Computed values

WRe₂ (space group P6₃/mmc)
functional: optB86b-vdW
heat of formation: 0.2 eV/atom